Computed values

compound	space group	method	remark	formation energy [eV per atom]
Ga2BAs3	P3m1	PBEsol	doubtful: it includes the strain energy of another functional's geometry	0.00